## ScBeSi (P$\bar{6}$m2)
a calculation of the electrons' pair interaction (RPA screening on LDA's bands, with Morel-Anderson retardation) results
Morel–Anderson pseudopotential for 25 meV phonons: 0.10